compound & space group & method & result \\
\hline
La₂InGa & P4/mmm & DFT (PBEsol) & elastic constant C13 49.08 GPa; elastic constant C33 69.34 GPa; elastic constant C44 40.63 GPa; Drude plasma energy (mean over directions) 3.284 eV; Drude plasma energy (in the basal plane) 3.310 eV; Drude plasma energy (along c) 3.230 eV \\
Na₂BaSrBi₂ & P-4m2 & DFT (PBEsol) & elastic constant C13 14.00 GPa; elastic constant C33 39.83 GPa; elastic constant C44 8.54 GPa; Poisson's ratio (Hill average) 0.302; longitudinal speed of sound in a polycrystal 2.749 km/s; transverse speed of sound in a polycrystal 1.464 km/s \\
ScIn2AlN4 & I-4 & DFT (PBEsol) & elastic constant C13 131.1 GPa; elastic constant C33 202.1 GPa; elastic constant C44 84.56 GPa; Poisson's ratio (Hill average) 0.331; longitudinal speed of sound in a polycrystal 6.543 km/s; transverse speed of sound in a polycrystal 3.292 km/s \\
CaAg2Te2 & P-3m1 & DFT (PBEsol) & elastic constant C13 36.68 GPa; elastic constant C33 75.03 GPa; elastic constant C44 11.33 GPa; Poisson's ratio (Hill average) 0.365; longitudinal speed of sound in a polycrystal 3.316 km/s; transverse speed of sound in a polycrystal 1.528 km/s \\
LaZnPO & R-3m & HSE03 & elastic constant C13 52.33 GPa; elastic constant C33 170.4 GPa; elastic constant C44 51.68 GPa; Poisson's ratio (Hill average) 0.258; longitudinal speed of sound in a polycrystal 5.512 km/s; transverse speed of sound in a polycrystal 3.148 km/s \\
SrIn₂Se₄ & I422 & BEEF-vdW & elastic constant C13 12.32 GPa; elastic constant C33 75.40 GPa; elastic constant C44 13.28 GPa; Poisson's ratio (Hill average) 0.268; longitudinal speed of sound in a polycrystal 3.009 km/s; transverse speed of sound in a polycrystal 1.693 km/s \\
BeInAlSe₄ & I-4 & BEEF-vdW & elastic constant C13 31.68 GPa; elastic constant C33 62.08 GPa; elastic constant C44 34.14 GPa; Poisson's ratio (Hill average) 0.247; longitudinal speed of sound in a polycrystal 4.073 km/s; transverse speed of sound in a polycrystal 2.360 km/s \\
CsMgH₂F & P4/mmm & DFT (PBEsol) & elastic constant C13 30.00 GPa; elastic constant C33 92.82 GPa; elastic constant C44 45.06 GPa; Poisson's ratio (Hill average) 0.197; longitudinal speed of sound in a polycrystal 4.702 km/s; transverse speed of sound in a polycrystal 2.890 km/s \\
Zr₂MgIn & I4/mmm & DFT (PBEsol) & elastic constant C13 71.37 GPa; elastic constant C33 122.6 GPa; elastic constant C44 79.76 GPa; Drude plasma energy (mean over directions) 4.269 eV; Drude plasma energy (in the basal plane) 4.806 eV; Drude plasma energy (along c) 2.910 eV \\
TiZrPtS₆ & P3m1 & HSE06+D3(BJ) & elastic constant C13 18.05 GPa; elastic constant C33 54.69 GPa; elastic constant C44 23.68 GPa; Poisson's ratio (Hill average) 0.206 \\
ThOHCl & R-3m & HSE06+D3(BJ) & elastic constant C13 16.28 GPa; elastic constant C33 54.45 GPa; elastic constant C44 15.90 GPa; Poisson's ratio (Hill average) 0.235 \\
Sc2TiZn & P4/mmm & DFT (PBEsol) & elastic constant C13 67.79 GPa; elastic constant C33 110.1 GPa; elastic constant C44 64.98 GPa; Poisson's ratio (Hill average) 0.279; longitudinal speed of sound in a polycrystal 5.519 km/s; transverse speed of sound in a polycrystal 3.057 km/s \\
Ti2Sn3S7Se3 & P3m1 & r2SCAN+D3(BJ) & elastic constant C13 10.87 GPa; elastic constant C33 32.89 GPa; elastic constant C44 9.75 GPa; Poisson's ratio (Hill average) 0.235 \\
ScAuO₂ & R-3m & DFT (PBEsol) & elastic constant C13 118.6 GPa; elastic constant C33 387.2 GPa; elastic constant C44 19.10 GPa; Poisson's ratio (Hill average) 0.366; longitudinal speed of sound in a polycrystal 4.992 km/s; transverse speed of sound in a polycrystal 2.292 km/s \\
GaAsTe2 & R-3m & DFT (PBEsol) & elastic constant C13 35.74 GPa; elastic constant C33 71.39 GPa; elastic constant C44 57.02 GPa; Poisson's ratio (Hill average) 0.215; longitudinal speed of sound in a polycrystal 3.795 km/s; transverse speed of sound in a polycrystal 2.286 km/s \\
Cr₂RhAu₅ & I4/mmm & DFT (PBEsol) & elastic constant C13 156.6 GPa; elastic constant C33 216.9 GPa; elastic constant C44 80.92 GPa; largest spin moment on one atom 3.572 μB; Poisson's ratio (Hill average) 0.365; longitudinal speed of sound in a polycrystal 3.961 km/s \\